First-principles data

Q: What does r2SCAN meta-GGA give for Nb4MoW3B4 (Cm)?
A: The Mo–neighbour distance averaged over the 9 closest atoms is 2.750 Å and the W–neighbour distance averaged over the 9 closest atoms is 2.750 Å.